Formula; Symmetry; System; Method; Energy relative to the unstrained cell [meV/atom]; Mean in-plane stress, positive in tension [GPa]
Cd₃GaIn₂P₃Se₃; Cm, No. 8; +0.8% biaxial strain in the (010) plane; DFT (r2SCAN); 1.211; 0.924